| Formula | Symmetry | Theory | Root-mean-square displacement of calcium along the c axis at 298 K [Å] | rms vibrational amplitude of calcium in a direction perpendicular to c at 298 K [Å] | Root-mean-square displacement of carbon along the c axis at 298 K [Å] | rms vibrational amplitude of carbon in a direction perpendicular to c at 298 K [Å] | Root-mean-square displacement of oxygen along the c axis at 298 K [Å] | rms vibrational amplitude of oxygen in a direction perpendicular to c at 298 K [Å] |
|---|---|---|---|---|---|---|---|---|
| Ca(SCN)2·4H2O | No. 154 | r²SCAN+rVV10 | 0.119 | 0.139 | 0.139 | 0.152 | 0.166 | 0.155 |